DFT results

Task: estimate the RPBE on r2SCAN geometries result for a vanadium interstitial defect in Ta2AlC (space group P63/mmc) (remark: not checked against measurements).
Answer: solution energy of V relative to bulk V 2.45 eV

Task: estimate the optB86b-vdW on r2SCAN geometries result for Ga on C's site in TiC (space group Fm-3m) (remark: not checked against measurements).
Answer: dissolution energy of Ga with bulk Ga and diamond as reference states 3.59 eV

Q: What does PBEsol on r2SCAN geometries give for interstitial Si in amorphous W64B20N16 (relaxed from the largest voids, mean over sites) (remark: not checked against measurements; a learned potential made the glass)?
A: The solution energy referenced to bulk Si is -0.30 eV.

Q: What does DD-PBE0 on r2SCAN geometries give for an extra tungsten atom in CH2-bridged organosilicate glass (SiCOH) with a CH2 bridge fraction of 0.25 (charge +3, Fermi level at mid-gap, mean over cells' lowest sites) (remark: not checked against measurements; the glass is a bond-switching model)?
A: The solution energy relative to a free tungsten atom is 2.41 eV.

Q: What does r2SCAN+rVV10 give for one N2 molecule in amorphous GeS2 (at one cell's lowest site, centred 3.32 Å from the nearest atom of the undisturbed glass, closest contact N to S 3.13 Å) (remark: not checked against measurements; a learned potential made the glass)?
A: The incorporation energy relative to the isolated gas species (negative if bound) is -0.21 eV and the ZPE term in the dissolution energy is 0.03 eV.

Task: estimate the r2SCAN result for an Os interstitial defect in Ta4N5 (space group I4/m) (remark: not checked against measurements).
Answer: solution energy of Os relative to bulk Os 4.84 eV

Q: What does r2SCAN give for an extra Co atom in amorphous SiOₓ with x = 1.75 (charge 0, mean over cells' lowest sites) (remark: not checked against measurements; the glass is a bond-switching model)?
A: The solution energy referenced to bulk Co is 2.97 eV and the solution energy relative to a free cobalt atom is -1.65 eV.

Task: estimate the RPBE on rescaled r2SCAN geometries result for one S atom captured by the Si monovacancy in TiSi2 (space group Cmcm) (the lowest of the inequivalent Si sites, S next to 8 Si and 4 Ti, including the vacancy's formation, S taken from S2 gas, removed Si referred to the pure element) (remark: not checked against measurements).
Answer: solution energy E_sol excluding zero-point energy 0.58 eV and impurity solution energy after r2SCAN zero-point correction 0.60 eV

Task: estimate the PBEsol on r2SCAN geometries result for interstitial Sn in amorphous Ti37Al27C36 (relaxed from the largest voids, mean over sites) (remark: not checked against measurements; a learned potential made the glass; an estimate, as the glass settled further at some sites).
Answer: solution energy referenced to bulk Sn 1.24 eV

Task: estimate the PBEsol on r2SCAN geometries result for a substitutional Ca impurity at the W site in WSi2 (space group I4/mmm) (rich limits set by the pure elements or spontaneous vacancies, ignoring other compounds) (remark: not checked against measurements; may not be converged with the cell's size).
Answer: Ca impurity formation energy in the W-rich limit, referenced to bulk Ca 3.62 eV and Ca impurity formation energy in the Si-rich limit, referenced to bulk Ca 2.28 eV

Task: estimate the RPBE on r2SCAN geometries result for interstitial Re in WC (space group P-6m2) (remark: not checked against measurements).
Answer: solution energy of Re relative to bulk Re 11.16 eV

Task: estimate the r2SCAN result for Zn on V's site in VN (space group P-6m2) (remark: not checked against measurements; a structure wasn't relaxed in its final electronic state).
Answer: defect formation energy of dissolved Zn, chemical potentials fixed by bulk Zn and bulk V 4.77 eV